Calculated properties

DFT (PBEsol) run on ZrTa2 [Fd-3m] finished: N(E) within ~0.4 eV of E_F = 1.709 states/eV per atom